{"compound": "Pd4La2As3P", "space_group": "Amm2", "method": "DFT (PBE)", "remark": "doubtful: it includes the strain energy of another functional's geometry", "E_mix (ref. LaPd2As2 and LaPd2P2, both I4/mmm) [meV atom⁻¹]": -1.267}